DFT results

CuInSiTe4 [I-4, no. 82] by HSE06 hybrid DFT => lattice parameter a 6.281 angstrom, unit-cell edge length c 11.30 angstrom, mass density 5.341 g/cc, ⟨dNN⟩ 2.575 angstrom
Cd4Se3Te [Cm, no. 8] by r2SCAN meta-GGA => lattice parameter a 16.32 angstrom, unit cell dimension b 4.421 angstrom, unit-cell edge length c 7.635 angstrom, mass density 5.552 g/cc, ⟨dNN⟩ 2.683 angstrom, conventional unit cell angle β 117.9 °